- GaLa6Sb2 (space group P-62m, #189): HSE06 (remark: doubtful: it includes the strain energy of another functional's geometry) E_form -0.85 eV per atom